With r2SCAN molecular dynamics, we obtain for a recoiling Ga atom in GaP in F-43m, no. 216 (single 14.3 eV recoil event, 4 P nearest neighbours, 144-atom supercell at 0 K, initial velocity ~3° from [111] and 3° from the vector to one of those neighbours, aimed to miss the P atom 2.4 Å ahead by 0.1 Å) a kinetic energy of the primary knock-on atom at 58.6 fs of 0.30 eV, a kinetic energy of the primary knock-on atom at 86.92 fs of 0.21 eV, a kinetic energy of the primary knock-on atom at 131.08 fs of 0.13 eV, a kinetic energy of the primary knock-on atom at 193.7 fs of 0.15 eV, a kinetic energy of the primary knock-on atom at 292.82 fs of 0.43 eV and a kinetic energy of the primary knock-on atom at 433.69 fs of 0.16 eV.